Within HSE06 on r2SCAN+rVV10 geometries, monolayer NbOFCl in the NbOI2 structure, F on the upper side and Cl on the lower side (high-symmetry nonpolar form, at the FE lattice parameters) (remark: not checked against measurements) is found to have an E − E_polar of 33.24 meV per 8-atom cell. Within HSE06 on r2SCAN+rVV10 geometries, monolayer NbOBr2 (NbOI2 type) (paraelectric structure with the lattice parameters of the polar phase, at a biaxial strain of -1%) (remark: not checked against measurements) is found to have an E − E_polar of 18.41 meV per 8-atom cell.